| compound | case | theory | remark | thermochemical threshold at 0 K [eV] |
|---|---|---|---|---|
| gas-phase dissociative electron attachment e⁻ + ZrCl(OMe)3 → Zr(OMe)3 + Cl⁻ | - | PBE0-D3(BJ)//ωB97X-D3(BJ) | not checked against measurements | 1.61 |
| gas-phase dissociative ionization e⁻ + Ru(dmbd)(CO) → Ru(CO) + dmbd⁺ + 2 e⁻ | dmbd: 2,3-dimethylbutadiene | ωB97M-V//ωB97X-D3(BJ) | not checked against measurements | 10.90 |
| gas-phase dissociative electron attachment e⁻ + Si(nPr) → Si + nPr⁻ | - | ωB97M-V//ωB97X-D3(BJ) | not checked against measurements | 2.94 |
| electron-induced heterolytic cleavage FeI₂(CO)₄ → FeI(CO)₄⁺ + I⁻ in the gas phase | - | B2GP-PLYP-D3(BJ)//ωB97X-D3(BJ) | not checked against measurements | 6.88 |
| gas-phase ion-pair formation e⁻ + ScHEt2 → ScEt2⁺ (rearranged) + H⁻ + e⁻ | - | PBE0-D3(BJ)//ωB97X-D3(BJ) | not checked against measurements | 7.76 |
| gas-phase dissociative electron attachment e⁻ + SiCpF → SiF + Cp⁻ | - | ωB97M-V//ωB97X-D3(BJ) | not checked against measurements | 1.57 |
| gas-phase dissociative ionization e⁻ + Cu(acac) → Cu + acac⁺ (rearranged) + 2 e⁻ | acac: acetylacetonato | PBE0-D3(BJ)//ωB97X-D3(BJ) | not checked against measurements | 11.60 |
| gas-phase dissociative electron attachment e⁻ + Si(OH)2(OEt) → Si(OH)2 + OEt⁻ | - | ωB97M-V//ωB97X-D3(BJ) | not checked against measurements | 1.06 |
| gas-phase dissociative ionization e⁻ + SiF2(OMe) → SiF(OMe)⁺ + F + 2 e⁻ | - | B2GP-PLYP-D3(BJ)//ωB97X-D3(BJ) | not checked against measurements | 13.89 |
| gas-phase dissociative ionization e⁻ + Ru(C6H6)(C4H6) → Ru(C6H6) + 1,3-C4H6⁺ + 2 e⁻ | ligand: butadiene | PBE0-D3(BJ)//ωB97X-D3(BJ) | not checked against measurements | 12.16 |
| the gas-phase dissociative ionization e⁻ + TaOCl → TaO + Cl⁺ + 2 e⁻ | - | r2SCAN-D4//ωB97X-D3(BJ) | not checked against measurements; a ground state's spin is unsure; lacks the spin-orbit correction | 17.80 |
| dissociative ionization of gaseous ZnFBr into ZnBr + F⁺ + 2 e⁻ by electron impact | - | CCSD(T)//ωB97X-D3(BJ) | not checked against measurements | 22.58 |
| gas-phase dissociative electron attachment e⁻ + InMe(OMe)2 → In(OMe)2⁻ + CH3 | - | CCSD(T)//ωB97X-D3(BJ) | not checked against measurements | 0.04 |
| ionizing collision of an electron with a free ReBr molecule yielding Re + Br⁺ + 2e | - | CCSD(T)//ωB97X-D3(BJ) | not checked against measurements; includes a large, rough spin-orbit shift; a ground state's spin is unsure | 14.18 |
| electron-induced heterolytic cleavage GaCl(NH₂) → Ga(NH₂)⁺ + Cl⁻ in the gas phase | - | CCSD(T)//ωB97X-D3(BJ) | not checked against measurements | 7.45 |
| MoSCl⁺ + Cl + 2e⁻ channel in electron ionization of gaseous MoSCl₂ | - | PBE0-D3(BJ)//ωB97X-D3(BJ) | not checked against measurements | 12.39 |
| OsS⁺ + S + 2e⁻ channel in electron ionization of gaseous OsS₂ | - | CCSD(T)//ωB97X-D3(BJ) | not checked against measurements; a large triples correction; a ground state's spin is unsure | 13.22 |
| electron-induced heterolytic cleavage NbBr₃ → NbBr₂⁺ + Br⁻ in the gas phase | - | B2GP-PLYP-D3(BJ)//ωB97X-D3(BJ) | not checked against measurements | 8.32 |
| the gas-phase dissociative electron attachment e⁻ + SiBrI3 → SiI3 + Br⁻ | - | B2GP-PLYP-D3(BJ)//ωB97X-D3(BJ) | not checked against measurements | 0.29 |
| H⁻ production by DEA to gas-phase BH₃ with BH₂ as the neutral fragment | - | ωB97M-V//ωB97X-D3(BJ) | not checked against measurements | 3.76 |
| the gas-phase ion-pair formation e⁻ + BMe2(CH2tBu) → BMe2⁺ + CH2tBu⁻ + e⁻ | - | PBE0-D3(BJ)//ωB97X-D3(BJ) | not checked against measurements | 10.20 |
| gas-phase dissociative electron attachment e⁻ + SiMe2(OMe)2 → SiMe2(OMe) + OCH3⁻ | - | B2GP-PLYP-D3(BJ)//ωB97X-D3(BJ) | not checked against measurements | 3.68 |
| gas-phase dissociative electron attachment e⁻ + SiF2(OiPr) → SiF(OiPr)⁻ + F | - | ωB97M-V//ωB97X-D3(BJ) | not checked against measurements | 4.40 |
| the gas-phase dissociative electron attachment e⁻ + RuI2(CO)3 → RuI(CO)3 + I⁻ | - | r2SCAN-D4//ωB97X-D3(BJ) | not checked against measurements | -0.95 |